First-principles data

When Co₉FeO₂₀ (P1̄, triclinic) is calculated with r2SCAN+U+rVV10, the G-modulus is 42 GPa and the modulus of elasticity is 106 GPa.
When TiTaSi (Fddd) is calculated with r²SCAN, the G-modulus is 126.1 GPa and the modulus of elasticity is 310 GPa.
We ran r²SCAN on Mn₂Ga₃ (P4/m, tetragonal) and found that its G-modulus is 58 GPa and its modulus of elasticity is 144 GPa.
When Co₇Zn (P6̄m2, hexagonal) is calculated with r²SCAN, the G-modulus is 86 GPa and the modulus of elasticity is 227 GPa.
We ran r²SCAN on Cu₂InSe₂S (Cmc2₁, orthorhombic) and found that its G-modulus is 21 GPa and its modulus of elasticity is 57.1 GPa.
When SrZn(CO₃)₂ (R3̄, rhombohedral) is calculated with r²SCAN, the G-modulus is 32 GPa and the modulus of elasticity is 88 GPa.
We ran r²SCAN on NaCuTiS₃ (Pnma, orthorhombic) and found that its G-modulus is 23 GPa and its modulus of elasticity is 60 GPa.
We ran r²SCAN on La₃SnSi (Cmmm, orthorhombic) and found that its G-modulus is 30 GPa and its modulus of elasticity is 75 GPa.
We ran r²SCAN on La2ZnPtO6 (P21/c) and found that its G-modulus is 55 GPa and its modulus of elasticity is 148 GPa.
When BaCd (Pm3̄m, cubic) is calculated with r²SCAN, the G-modulus is 14 GPa and the modulus of elasticity is 34 GPa.
When chalcopyrite AgGaSe₂ (I4̄2d, tetragonal) is calculated with r²SCAN, the G-modulus is 17 GPa and the modulus of elasticity is 47 GPa.
We ran r2SCAN+U on Ge₂V₂O₇ (C2/c, monoclinic) and found that its G-modulus is 44 GPa and its modulus of elasticity is 116 GPa.